Simulation summary

formula	symmetry	case	functional	remark	result
HfSn4SSe9	-	sheet	AM05	-	ionization potential 5.85 eV
Ti4Pt4GeSi3	R3m	neutral Si vacancy (site 3 of 3), 36-atom cell, from the pure elements	SevenNet-0+D3(BJ) (machine-learned potential)	-	E_f 2.55 eV
LaCa₂SbO₆	P2₁/c	(001) facet, 8.2 Å thick	r2SCAN	doubtful: the cells may differ in a second way, such as a distortion that only some of them made, so their differences needn't come from the stated change	ionization potential 4.89 eV
ThNa₂As₂	P-3m1	(10-11) facet, 17.2 Å thick	MACE-MPA-0 (machine-learned potential)	-	surface energy 1.06 J/m^2
Ga₂Zn₂Ag₇	Imm2	(010) facet, 17.6 Å thick	HSE06	-	computed E_gap 0.00 eV
VTaGe	P-62m	-	optPBE-vdW	-	density of states N(E) averaged over approximately EF ± 0.4 eV 0.724 states/eV per atom; spin polarization P close to the Fermi level -13.56 %; largest local spin magnetic moment μ_spin 1.030 μB
RuSrTeO₆	P312	-	r2SCAN+rVV10	-	largest local spin magnetic moment μ_spin 1.296 μB
GaMn₃	P2₁/m	lead incorporated on the gallium sublattice (Pb_Ga), sublattice concentration 1/8	PBEsol	doubtful	a-axis length 5.079 angstrom; lattice parameter b 4.170 angstrom; cell length c 5.247 angstrom; mean distance between the dopant and its 12 nearest neighbours 2.689 angstrom; volume change per atom 3.199 %
CoTiGeSi	Pmn2₁	(100) facet, 3.8 Å thick	PBEsol	-	surface energy 1.63 J/m^2
ZrMo4	I4/m	(100) surface, 14.3 Å film	HSE06	doubtful: it includes the strain energy of another functional's geometry	surface energy 2.76 J/m^2
VS	Pnma	-	r2SCAN	-	density of states N(E) averaged over approximately EF ± 0.2 eV 0.876 states/eV per atom
Cu₅Ni	C2/m	(100) facet, 11.3 Å thick	LDA	-	electron work function 4.61 eV
wurtzite ZnO	P6₃mc	zirconium incorporated on the zinc sublattice (Zr_Zn), sublattice concentration 1/18	SCAN	-	power reflection coefficient at 589 nm 1.436 %; RI at 589 nm 1.248; imaginary part of the refractive index at 589 nm 0.106; RI at 193 nm 2.055; imaginary part of the refractive index at 193 nm 0.669
CuNi₂Mo	P4/mmm	(110) facet, 7.3 Å thick	r2SCAN	-	electron work function 4.54 eV
TlK$_{2}$AsCl$_{6}$	No. 146	rubidium substituting for potassium (site 1 of 2), 1 out of 6	r2SCAN	-	a-axis length 7.621 angstrom; cell length c 18.66 angstrom; mean distance between the dopant and its 6 nearest neighbours 3.414 angstrom; volume change per atom -0.251 %
IrRb₂O₂F₄	C2/m	(110) facet, 20.7 Å thick	LDA	-	computed E_gap 0.00 eV
Mo₁₀Si₅P	C2	neutral molybdenum antisite on the silicon site (Mo_Si) (next to 10 Mo), vs. pure elements, 32 atoms/cell	PET-OMat-S (machine-learned potential)	-	E_f 1.95 eV
ZrSSe	P2/m	atomically thin sheet, 2-layer slab	HSE06+D3	-	mean nearest-neighbor separation 2.599 angstrom; thickness d from the bottommost to the topmost atom 9.451 angstrom; average spacing between neighboring layers 6.236 angstrom
Y₂MgTe₄	C2/m	-	LDA	-	directional harmonic mean hole mass ⟨1/mh*⟩⁻¹ 0.330 mₑ
ScLa₂Ge₂	-	(100) slab, ca. 8 Å thick, in the ordered crystal's own setting	optB88-vdW	-	electron work function 2.28 eV
In₄PAs₃	R-3m	(11-20) facet, 4.0 Å thick	r2SCAN	-	computed E_gap 0.00 eV
VTi₃Si₂Ge₂	Pmmm	neutral vacancy on the germanium sublattice (v_Ge), periodic cell with 32 atoms	r2SCAN+SOC	-	density of states N(E) averaged over approximately EF ± 0.4 eV 0.668 states/eV per atom
TlK₂SbCl₆	R3	neutral vacancy on the potassium sublattice (V_K) (site 2 of 2), vs. pure elements, 30 atoms/cell	PBEsol	-	E_f 3.94 eV
Ta2Nb4VN7	P-6m2	Hf substituting for Ta, 16.7% Hf	r2SCAN	doubtful	total spin moment ms of the cell 0.232 μB; largest local spin magnetic moment μ_spin 0.027 μB
ScLa₃O₆	R-3	neutral vacancy on the oxygen sublattice (V_O) (next to 1 Sc), vs. pure elements, 40 atoms/cell	SOGGA	doubtful: it includes the strain energy of another functional's geometry	E_f 6.58 eV
MoAs	P-6m2	(11-20) facet, 8.3 Å thick	rMS-RPBEl	-	electron work function 4.39 eV
Cu3Au-type Ir₃Ti	-	molybdenum incorporated on the iridium sublattice (Mo_Ir), sublattice concentration 1/24	OFR2	-	density of states N(E) averaged over approximately EF ± 0.4 eV 0.755 states/eV per atom
Au	Fm-3m	Hf substituting for Au, 1 in 27	r2SCAN	-	a-axis length 4.133 angstrom; mean distance between the dopant and its 12 nearest neighbours 2.895 angstrom; volume change per atom 0.707 %
LaRh2SbAs	P4/nmm	(100) surface, 6.6 Å film	PBEsol	-	electron work function 4.00 eV
ZnCdMg₂O₄	P3m1	(11-20) facet, 5.0 Å thick	HSEsol	-	ionization potential 6.41 eV
GaSe	P-6m2	Au substituting for Se (site 2 of 2), 1 in 16	PBEsol	doubtful: it includes the strain energy of another functional's geometry	substitutional energy 2.36 eV
RhMnSi	Pnma	nickel incorporated on the rhodium sublattice (Ni_Rh), 12.5% Ni doping	r2SCAN	-	density of states N(E) averaged over approximately EF ± 0.4 eV 0.340 states/eV per atom; spin polarization P close to the Fermi level -32.48 %; total spin moment ms of the cell 29.84 μB; largest local spin magnetic moment μ_spin 3.716 μB